DFT results

Crystal & Space group & Functional & Result \\
\hline
tetragonal Ca$_2$Zn$_4$In$_3$Ga & No. 115 & DFT (r2SCAN) & Zn 3d PDOS per atom integrated over occupied states 10; occupied Zn 3d band centre relative to E$_F$ -7.52 eV; In 5s PDOS per atom integrated over occupied states 1.5; occupied In 5s band centre relative to E$_F$ -5.78 eV; In 5p PDOS per atom integrated over occupied states 3.2; occupied In 5p band centre relative to E$_F$ -2.46 eV \\
monoclinic Ba$_3$Au$_4$In$_7$ & No. 12 & DFT (r2SCAN) & Ba 5p PDOS per atom integrated over occupied states 5.9; occupied Ba 5p band centre relative to E$_F$ -13.78 eV; Au 5d PDOS per atom integrated over occupied states 9.7; occupied Au 5d band centre relative to E$_F$ -4.73 eV; In 5s PDOS per atom integrated over occupied states 1.4; occupied In 5s band centre relative to E$_F$ -5.29 eV \\